Calculated properties

[r²SCAN+U] KCr2OF5 in P4/mmm: E_form = -2.85 eV/atom
[r2SCAN] Co2NTa4 in No. 227: average volume per atom = 13.8 A^3/atom